MgCd3Sn2O8 (space group Pm) was studied in SevenNet-l3i5 (machine-learned potential), where its VRH shear modulus G equals 44.66 GPa, its E$_{Hill}$ equals 120.7 GPa, its maximum zone-centre vibrational frequency of the computational cell equals 584.1 1/cm, its energy of mixing ΔE$_{mix}$ (reference states: Cd$_{2}$SnO$_{4}$ and Mg$_{2}$SnO$_{4}$, both in space group Pbam) equals 15.30 meV atom⁻¹, its ν$_{VRH}$ equals 0.351 and its polycrystalline longitudinal sound velocity equals 5.367 km/s.